compound	theory	interatomic distance from vanadium to the carbon atom of the leaving ligand in the reactant [angstrom]	total Wiberg-Mayer bond order to the dissociating ligand	relaxed bond force constant k_relaxed for the bond that dissociates [N/m]	Q_Bader(L), L = leaving ligand, reactant geometry [e]	electronic dissociation energy to frozen fragments [kJ/mol]
gas-phase reaction V(nPr)Cl3 → VCl3 + nPr	PBE0-D3(BJ)	1.969	0.89	222	-0.15	219
the gas-phase reaction V(NtBu)Et3 → V(NtBu)Et2 + Et	PBE0-D3(BJ)	2.019	0.84	196	-0.40	267
gas-phase reaction VEtCl3 → VCl3 + Et	PBE0-D3(BJ)	1.976	0.94	201	-0.20	207